DFT results

crystal & symmetry & system & functional & electronic DOS in a window of about ±0.4 eV centered on the Fermi energy [states/eV per atom] \\
\hline
LaCuO3 & R-3c & Ni substituting for Cu, 1 in 8 & r2SCAN+SOC & 0.231 \\
Nb2Ru2Au & #127 & Pt substituting for Au, 1 in 6 & DFT (PBEsol) & 0.646 \\